Crystal	Symmetry	Case	Functional	Valence band maximum below the vacuum level [eV]
HgCd4SeTe4(010) surface	Cm, monoclinic	4.5 Å film	HSE	5.82